Computed values

* TaNbVW [Pmmm]: r2SCAN meta-GGA D(E<sub>F</sub>) with spin-orbit interaction 0.76 per eV per atom, cohesive energy per atom with spin-orbit coupling (SOC) 6.56 eV atom⁻¹
* Hf-Cu-Zn compound HfCuZn<sub>4</sub> [P4/mmm]: r2SCAN meta-GGA D(E<sub>F</sub>) with spin-orbit interaction 0.35 per eV per atom, cohesive energy per atom with spin-orbit coupling (SOC) 2.76 eV atom⁻¹
* La-Sc-Au-Ga compound LaScAu<sub>2</sub>Ga<sub>2</sub> [P-3m1]: r2SCAN meta-GGA D(E<sub>F</sub>) with spin-orbit interaction 0.34 per eV per atom
* radium neptunium nitride Ra<sub>3</sub>Np<sub>2</sub>N<sub>6</sub> [I4/mmm]: r2SCAN meta-GGA D(E<sub>F</sub>) with spin-orbit interaction 0.48 per eV per atom
* YCuAu [Cmcm]: r2SCAN meta-GGA D(E<sub>F</sub>) with spin-orbit interaction 0.42 per eV per atom
* CeIr2Zn20 [Fd-3m]: r2SCAN meta-GGA D(E<sub>F</sub>) with spin-orbit interaction 0.41 per eV per atom
* lanthanum iridium germanide La<sub>2</sub>IrGe<sub>3</sub> [P6/mmm]: r2SCAN meta-GGA D(E<sub>F</sub>) with spin-orbit interaction 0.44 per eV per atom
* Ca-Ir-Sn compound Ca<sub>2</sub>Ir<sub>2</sub>Sn [Immm]: r2SCAN meta-GGA D(E<sub>F</sub>) with spin-orbit interaction 0.41 per eV per atom
* ZrNiBi [F-43m]: r2SCAN meta-GGA D(E<sub>F</sub>) with spin-orbit interaction 0.62 per eV per atom
* magnesium rhodium antimonide Mg<sub>5</sub>Rh<sub>6</sub>Sb [Immm]: r2SCAN meta-GGA D(E<sub>F</sub>) with spin-orbit interaction 0.31 per eV per atom
* Sc2IrAgC [P4/mmm]: r2SCAN meta-GGA D(E<sub>F</sub>) with spin-orbit interaction 0.19 per eV per atom
* strontium palladium platinum germanide SrPdPtGe<sub>2</sub> [I-4m2]: r2SCAN meta-GGA D(E<sub>F</sub>) with spin-orbit interaction 0.52 per eV per atom
* Ca-Pd-Sn compound CaPdSn [Pnma]: r2SCAN meta-GGA D(E<sub>F</sub>) with spin-orbit interaction 0.38 per eV per atom
* CPSb<sub>2</sub>Zr<sub>4</sub> [P-3m1]: r2SCAN meta-GGA D(E<sub>F</sub>) with spin-orbit interaction 0.54 per eV per atom
* GaS<sub>2</sub>Te<sub>3</sub>Y<sub>6</sub> [C2/m]: r²SCAN+rVV10 D(E<sub>F</sub>) with spin-orbit interaction 0.39 per eV per atom
* Co2Pd9Pt [P4/mmm]: r2SCAN meta-GGA D(E<sub>F</sub>) with spin-orbit interaction 1.01 per eV per atom
* Nb-Pd-Pt compound Nb<sub>2</sub>Pd<sub>5</sub>Pt<sub>5</sub> [C2/m]: r2SCAN meta-GGA D(E<sub>F</sub>) with spin-orbit interaction 0.53 per eV per atom
* zirconium lead sulfide Zr<sub>5</sub>Pb<sub>3</sub>S [P6<sub>3</sub>/mcm]: r2SCAN meta-GGA D(E<sub>F</sub>) with spin-orbit interaction 0.43 per eV per atom
* Nb-W-Mo compound NbW<sub>6</sub>Mo [P4/mmm]: r2SCAN meta-GGA D(E<sub>F</sub>) with spin-orbit interaction 0.35 per eV per atom
* Pt-Ta-Ga compound Pt<sub>2</sub>TaGa [P6<sub>3</sub>/mmc]: r2SCAN meta-GGA D(E<sub>F</sub>) with spin-orbit interaction 0.56 per eV per atom
* Ta-Be compound Ta<sub>2</sub>Be [I4/mcm]: r2SCAN meta-GGA D(E<sub>F</sub>) with spin-orbit interaction 0.59 per eV per atom, cohesive energy per atom with spin-orbit coupling (SOC) 6.47 eV atom⁻¹
* titanium tantalum carbide TiTa<sub>5</sub>C<sub>6</sub> [C2/m]: r2SCAN meta-GGA D(E<sub>F</sub>) with spin-orbit interaction 0.31 per eV per atom, cohesive energy per atom with spin-orbit coupling (SOC) 8.09 eV atom⁻¹
* CoRh3Ir4 [C2/m]: r2SCAN meta-GGA D(E<sub>F</sub>) with spin-orbit interaction 0.99 per eV per atom, cohesive energy per atom with spin-orbit coupling (SOC) 5.76 eV atom⁻¹
* Pd-Bi compound Pd<sub>2</sub>Bi<sub>3</sub> [R-3c]: r²SCAN+rVV10 D(E<sub>F</sub>) with spin-orbit interaction 0.52 per eV per atom
* Hf4Cu2In5 [P2/m]: r2SCAN meta-GGA D(E<sub>F</sub>) with spin-orbit interaction 0.55 per eV per atom
* Co-Au-Zn compound CoAu<sub>4</sub>Zn<sub>5</sub> [P4/mmm]: r2SCAN meta-GGA D(E<sub>F</sub>) with spin-orbit interaction 0.21 per eV per atom
* CoSe<sub>2</sub>Te [P2<sub>1</sub>/m]: r²SCAN+rVV10 D(E<sub>F</sub>) with spin-orbit interaction 0.49 per eV per atom
* zirconium tin antimonide Zr<sub>5</sub>Sn<sub>3</sub>Sb [P6<sub>3</sub>/mcm]: r2SCAN meta-GGA D(E<sub>F</sub>) with spin-orbit interaction 0.40 per eV per atom
* dysprosium iridium germanide Dy<sub>4</sub>Ir<sub>7</sub>Ge<sub>6</sub> [Im-3m]: r2SCAN meta-GGA D(E<sub>F</sub>) with spin-orbit interaction 0.34 per eV per atom
* Sc-Mg-Pt-Cu compound ScMgPtCu [F-43m]: r2SCAN meta-GGA D(E<sub>F</sub>) with spin-orbit interaction 0.51 per eV per atom, cohesive energy per atom with spin-orbit coupling (SOC) 4.39 eV atom⁻¹
* ScMg8Au6 [R-3]: r2SCAN meta-GGA D(E<sub>F</sub>) with spin-orbit interaction 0.40 per eV per atom
* Ag3TeBr2Cl6 [C2/m]: r²SCAN+rVV10 D(E<sub>F</sub>) with spin-orbit interaction 0.56 per eV per atom